amorphous SiO2 with 4.1 OH per nm², reaction O-H* + MoOCl4 → O-MoOCl3* + HCl at a full inhibitor layer of trimethoxy(propyl)silane (bound by Si(nPr)(OMe)3 + H* → SiC5H13O2* + CH4O; 2.8 per nm²), less one molecule per cell,, 1.45 nm² cell, gas at 10 Pa by transition-state theory on HSE06-D3(BJ)//r2SCAN+rVV10 (remark: not checked against measurements; one patch of a glass that a learned potential made; the slab has a lower form; with estimated vibrations) => Arrhenius Ea of the reaction from the adsorbed state at 400 °C 0.72 eV, base-10 logarithm of the unimolecular rate constant from the adsorbed state in s⁻¹ at 400 °C 6.4, log10 kr (reverse reaction, kr in s⁻¹) at 400 °C 9.5, Arrhenius-form activation energy for release of the gaseous product from the surface at 400 °C 0.55 eV, log10[k_des(product) (s⁻¹)] at 400 °C 11.6, lg of the reactive collision probability at the surface at 400 °C -3.1
Pt2Al3 [P-3m1], 0.2 at.% excess Al by r2SCAN + dilute-defect thermodynamics (remark: this method missed its lab check on diffusion in compounds; a lower path may exist) => effective activation energy for diffusion in the basal plane via the Al antisite-vacancy pair at 300 °C (formation + migration) 2.79 eV, in-plane (⟂ c) effective diffusion activation energy at 300 °C, divacancy mechanism, including formation and migration terms 4.20 eV
gas-phase reaction MoO2Br2 + SiH3OSiOSiH3 → MoO2(SiBr(OSiH3)2)Br, second reactant: a molecular model of a twofold Si, which is a silylene; surface modeled: silica by ωB97M-V//ωB97X-D3(BJ) (remark: not checked against measurements) => TS enthalpy at 298 K relative to separated reactants (singlet pathway, step 2 of 2) -113.6 kJ/mol
an adlayer of NH on Si-terminated TiSi(210) (axes b < c < a), 0.97 nm² cell by r2SCAN+rVV10//rev-vdW-DF2 (remark: not checked against measurements) => average formation energy per adsorbate at a coverage of 1.0 nm⁻², relative to gas-phase NH3 and H2 -0.93 eV, average formation energy per adsorbate at a coverage of 4.1 nm⁻², relative to gas-phase NH3 and H2 -0.84 eV, average formation energy per adsorbate at a coverage of 6.2 nm⁻², relative to gas-phase NH3 and H2 -0.73 eV, average formation energy per adsorbate at a coverage of 8.2 nm⁻², relative to gas-phase NH3 and H2 -0.70 eV, average formation energy per adsorbate at a coverage of 9.2 nm⁻², relative to gas-phase NH3 and H2 -0.62 eV, average formation energy per adsorbate at a coverage of 10.3 nm⁻², relative to gas-phase NH3 and H2 -0.55 eV
non-defect Ga-O bond near the interface of a-InGa3Zn2O8 covered by a-Al2O3, 0.9 Å into the amorphous InGa3Zn2O8 from interface 2, total charge 0, reaction: Ga-O + H2 → Ga-H + H-O by HISS + transition-state theory with a kT/h prefactor (remark: one path at one site in one model; not checked against measurements) => log10(k_forward [s⁻¹]), ZPE included, at 125 °C -0.3, log10(k_forward [s⁻¹]), ZPE included, at 400 °C 5.3, log10(k_rev/s⁻¹) with zero-point energy correction at 125 °C 8.7, log10(k_rev/s⁻¹) with zero-point energy correction at 400 °C 10.6
WF3* → WF2* + F* on W(110) by optB88-vdW//rev-vdW-DF2 (remark: this method puts whole depositions too far uphill) => ΔE of reaction with adsorbates at infinite separation -0.03 eV
otherwise clean GaN(10-10), band of the bend of NH bonded to three Ga (2 modes per cell) at the reacting site before the step H* + H* → H2(g) (at two bonded surface atoms (Ga-H and N-H)), 1.3 nm² supercell by rev-vdW-DF2 => intensity-weighted mean harmonic frequency 927 cm^-1
bare (100) face of TiN, reaction [C2F3O2]* + MoO2Cl2 → Cl* + [C2F3O2]MoO2Cl* at a full inhibitor layer of CF3COOH (bound by CF3COOH → C2O2F3* + ½ H2; 5.6 per nm²), less one molecule per cell,, lateral cell area 1.78 nm², under 10 Pa of gas by transition-state theory on optB88-vdW//r2SCAN+rVV10 (remark: not checked against measurements; an unconfirmed saddle; the product can fall back, so it assumes a further step that takes 1 s; with estimated vibrations) => log10(net TOF / s⁻¹) at 250 °C, without competing reactions -22.6, log10(net TOF / s⁻¹) at 400 °C, without competing reactions -20.2, log10(net TOF / s⁻¹) at 550 °C, without competing reactions -19.3
O(2×2)/Ru(0001) surface with hcp-site O at 1/4 ML coverage, W atom (bonded to 6 F, and to O of the surface) of intact adsorbed WF6, surface coverage 0.99 nm⁻² by PBEsol ΔSCF on r2SCAN+rVV10 geometries (remark: its lab check passed, but had no case like this; partly dissociated, with a bond stretched by over 18%; its calibration, in a metal, may not carry over; a bond of the surface opens; less sure for a transition metal in a compound) => W 4f7/2 XPS peak position on a Fermi-referenced binding-energy scale calibrated with one measured line 34.47 eV
gaseous PtOBr, name: bromooxoplatinum by B2GP-PLYP-D3(BJ)//ωB97X-D3(BJ) (remark: a ground state's spin is unsure) => E_elec(S = 3/2) − E_elec(S = 1/2) 0.09 eV
zinc-blende SiGe [F-43m], interstitial C, an ordered alloy, net spin 1 μB at charge +1 and 0 μB at charge 0 by r2SCAN (remark: such values missed their lab check) => ΔE_rel at q = +1, initial geometry q = 0 0.08 eV, electron–phonon coupling strength (Huang–Rhys factor) in charge state +1, from the geometry of charge state 0 3.4, accepting-mode phonon energy ħΩ for charge state +1, along the +1/0 configuration coordinate 25 meV, ΔE_rel at q = 0, initial geometry q = +1 0.09 eV, electron–phonon coupling strength (Huang–Rhys factor) in charge state 0, from the geometry of charge state +1 3.5, accepting-mode phonon energy ħΩ for charge state 0, along the +1/0 configuration coordinate 26 meV
bare Cu(111) slab, reaction Hf(OiPr)4 → Hf(OiPr)3* + OiPr* (Hf(OiPr)4 = tetraisopropoxohafnium) at a full inhibitor layer of acetylacetone (enol) (bound by Hacac → C5H7O2* + ½ H2; 2.7 per nm²), less one molecule per cell,, lateral cell area 1.48 nm², under 10 Pa of gas by transition-state theory on rev-vdW-DF2//r2SCAN+rVV10 (remark: not checked against measurements; from a constrained structure, not a true saddle; the inhibitors move aside, over an unknown barrier; with estimated vibrations) => Arrhenius Ea of the reaction from the adsorbed state at 250 °C 0.89 eV, base-10 logarithm of the unimolecular rate constant from the adsorbed state in s⁻¹ at 250 °C 4.5, log₁₀ of the forward reaction rate per surface site (s⁻¹) at 250 °C, back reaction ignored -6.1
amorphous Si3N4 with 4.3 NH2 and 4.3 NH per nm², (cyclopentadienyl)tris(dimethylamido)hafnium adsorbed on a full inhibitor layer of methanesulfonic acid (bound by MeSO3H + NH2* → CH3SO3* + NH3; 3.4 per nm²), less one molecule per cell,, 1.16 nm² cell, gas at 10 Pa by transition-state theory on rev-vdW-DF2//r2SCAN+rVV10 (remark: not checked against measurements; one patch of a glass that a learned potential made; the slab has a lower form; with estimated vibrations) => log10 of the equilibrium fractional coverage of the molecular (non-dissociated) precursor state at 250 °C, ignoring its reactions -7.9
ionizing collision of an electron with a free GaHI molecule producing GaH + I⁺ + 2e by B2GP-PLYP-D3(BJ)//ωB97X-D3(BJ) (remark: not checked against measurements) => thermodynamic threshold (T = 0 K) 12.05 eV
[RhCl(PF3)2]2 + HCOOH thermal ALD of Rh on an Rh(211) substrate, doses: 10 Pa for 2 s then 100 Pa for 10 s, with 5 s purges by a mean-field microkinetic model on optB88-vdW//rev-vdW-DF2 (worse than guessing on published processes) (remark: this model missed its lab check; every site acts as a step edge in the model; near this end, growth may be false, as it's under a layer whose volatility is assumed) => minimum temperature of the ALD window, scanned from 50 to 400 °C 50 °C
tetragonal WSi2(101) surface [#139], outer planes as cut: Si/Si/W/Si at depths of 0.0/1.0/2.0/3.0 Å, axes: 3.2 × 3.2 × 7.9 Å by RPBE//rev-vdW-DF2 (remark: not checked against measurements) => WF 5.50 eV [experimental value: WSi2 (I4/mmm): work function = 4.7 eV (approximate mid-value of reported values)]
a-InGaZnO4 (low density, 5.53 g/cc), O atom (bonded to 1 Ga and 2 Zn; 2.51 Å from the defect) at an O vacancy (charge +2; the missing O was bonded to 1 In, 1 Ga and 1 Zn; nearest metals Ga at 1.8 Å, Zn at 1.8 Å, In at 2.2 Å, Zn at 2.8 Å and Zn at 3.3 Å) by HSE06 on r2SCAN geometries (remark: such values missed their lab check; a learned potential made the glass) => oxygen-17 quadrupolar coupling C_Q 5.68 MHz
adsorbed PF3 on the (111) surface of iridium, 1.03 nm² surface supercell by RPBE//rev-vdW-DF2 => mean adsorption energy per adsorbate at 6.8 per nm² (negative values mean binding) -0.11 eV
bare (110) face of GaAs, Si atom (bonded to N and 3 C) of intact adsorbed SiMe3(NMe2), surface coverage 0.74 nm⁻² by PBEsol ΔSCF on r2SCAN+rVV10 geometries (remark: its lab check passed, but had no case like this) => binding energy Eb of the silicon 2p3/2 level with respect to the vacuum level of the surface without adsorbates (calibrated to one measured line) 106.20 eV
amorphous Ga2O3, Ga atom (bonded to 6 O; 3.98 Å from the defect) at interstitial H (charge -1; as H on metal; nearest metals Ga at 1.6 Å, Ga at 2.8 Å, Ga at 2.9 Å, Ga at 3.0 Å and Ga at 3.2 Å) by HSE06 on r2SCAN geometries (remark: such values missed their lab check; a learned potential made the glass; usually not the lowest form at this charge) => C_Q(⁷¹Ga) -23.5 MHz
a bilayer of MoSSe (S-Mo-Se from the bottom) on MoSe2 sliding from AbA BcB to AbA CaC stacking, sites lettered from the bottom, anions in capitals, strained to a common lattice by optB86b-vdW (remark: not checked against measurements; sensitive to the choice of valence shells) => interlayer binding energy (in AbA BcB stacking) 25.56 meV/Å², sliding barrier (out of AbA BcB stacking) 20.57 meV per unit cell, sliding barrier per area (out of AbA BcB stacking) 2.240 meV/Å², sliding barrier Eb from the AbA CaC state 13.55 meV per unit cell, peak interlayer shear stress (out of AbA BcB stacking) 576 MPa
aqueous cleavage of the Si-N bond of Si(OPO(OH)2)(OH)2-NHSiH3 (a cluster model of nitride in phosphoric acid) by water, 3 additional explicit water molecules, pure water, associative mechanism by ωB97M-V/SMD//B3LYP-D4 (remark: this method missed its lab check) => ΔE_elec of the product complex vs. separated reactants -125.5 kJ/mol
NH* → H* + N* on Co/Si-terminated CoSi2(110) by harmonic transition-state theory on rev-vdW-DF2 (remark: this method missed its lab check on barriers) => log10 of the rate constant of the forward reaction in s⁻¹ at 200 °C -3.1, log10 of the rate constant of the forward reaction in s⁻¹ at 300 °C -0.3, log10 of the rate constant of the forward reaction in s⁻¹ at 400 °C 1.7, log10 of the reverse rate coefficient in s⁻¹ per surface site at 300 °C, for unit coverages of the reacting species 6.8
the gas-phase protolysis CuCl + CH3CH(CH3)OH → Cu(CH3CH(CH3)O) + HCl by collision-limit rate theory on CCSD(T)//ωB97X-D3(BJ) (remark: the same calculation in ωB97M-V missed its lab check on rates; no saddle was found, and the real rate may be far lower; the pair may be trapped as a complex) => upper bound on log10(k∞/cm³ molecule⁻¹ s⁻¹) at 100 °C -25.9, upper bound on log10(k∞/cm³ molecule⁻¹ s⁻¹) at 200 °C -22.6, upper bound on log10(k∞/cm³ molecule⁻¹ s⁻¹) at 300 °C -20.4, upper bound on log10(k∞/cm³ molecule⁻¹ s⁻¹) at 400 °C -18.9
MoSi2 [I4/mmm], C11b structure, in biaxial tension in (110), equal strains in the plane, free along its normal by PBEsol => in-plane Cauchy stress (σ1 + σ2)/2 under 0.8% biaxial strain 4.31 GPa, in-plane Cauchy stress (σ1 + σ2)/2 under 2% biaxial strain 10.1 GPa, in-plane Cauchy stress (σ1 + σ2)/2 under 4% biaxial strain 17.9 GPa, in-plane Cauchy stress (σ1 + σ2)/2 under 6% biaxial strain 23.9 GPa, in-plane Cauchy stress (σ1 + σ2)/2 under 8% biaxial strain 28.4 GPa
tetragonal Mo5Si3 [#140], atomic site-swapping disorder, long-range order parameter S = 0.76, with 1 fully ordered and 0 fully disordered by r2SCAN on PBEsol geometries => N(EF) 0.60 states/(eV atom), energy per atom relative to the perfect crystal 0.188 eV per atom
bare NiAl(110), surface Ni atom (bonded to 6 Al and 4 Ni, and to I of the adsorbate; 0.2 Å below the adsorbate-free surface's top heavy atom; one of 3 alike) beside reacted TiI4 (split into I3Ti (on Ni) and I (on Al and Ni)), coverage 1.08 per nm² by r2SCAN on r2SCAN+rVV10 geometries (remark: other products may be lower) => atoms-in-molecules (AIM) charge on Ni in the ground state -1.52 e, final-state Bader charge of Ni, including the core-hole charge -0.72 e, initial-state Ni 2p3/2 CLS range over like atoms (max − min) 0.10 eV
slab model of the tetragonal HfO2 (101) surface (P42/nmc, free-standing, 5 cation layers), indexed with a = 3.6 Å, b = 3.6 Å, c = 5.2 Å, coverage of 1 NH3 per 45 Å² on each surface by LDA on r2SCAN+rVV10 geometries (remark: not checked against measurements) => bulk energy difference ΔE, parent phase minus monoclinic (P21/c) phase 114.6 meV per cation
Ti_i (intralayer) in free-standing monolayer 2H-WSe2 by r2SCAN+rVV10 (remark: the same atoms are lower as another defect; not checked against measurements) => binding energy of the free neutral atom to the sheet (positive if bound) 1.75 eV
lutetium-doped Al0.67Sc0.33N, hexagonal BN-like polymorph with planarity enforced, 16.7% cation-site doping, fully relaxed Al24Sc16Lu8N48 supercell, one special quasi-random structure by r2SCAN (remark: not checked against measurements) => relative energy with respect to the wurtzite phase 74.4 meV per formula unit
gaseous SiMe3(iPr)⁺, doublet, cation of: isopropyltrimethylsilane by ωB97X-D3(BJ) => shortest Si–C bond length (central atom to ligand) 1.842 Å, center-to-ligand d_max(Si–C) 2.226 Å, minimum bond angle θ(C–Si–C) 101 deg, θ_max(C–Si–C) 116 deg
bare WC(0001), ending in W versus amorphous SiO2 with 4.1 OH per nm², initial uptake of MoCl5 with no inhibitor, precursor gas at 10 Pa by transition-state theory on r2SCAN+rVV10 (no better than guessing on published processes) (remark: this method missed its lab check on sticking probabilities; first steps on ideal surfaces, not a film's selectivity; one patch of a glass that a learned potential made; the slab has a lower form; this approach missed its lab check on selectivity; uptake on SiO2 may be too low; uptake on WC(0001) may be too high) => log₁₀(r(WC(0001))/r(SiO2)), T = 250 °C 1, log₁₀(r(WC(0001))/r(SiO2)), T = 400 °C 1.8, log₁₀(r(WC(0001))/r(SiO2)), T = 550 °C 2.2